First-principles data

With r²SCAN, we obtain for the neutral Ga(Se) defect (site 5 of 6) in a sheet of In5GaSe6 (periodic cell with 36 atoms) (remark: doubtful) an ionization potential of 5.2 eV.
With PW91, we obtain for a sheet of BN in P-6m2 (2 layers) (remark: doubtful) an ionization potential of 5.9 eV.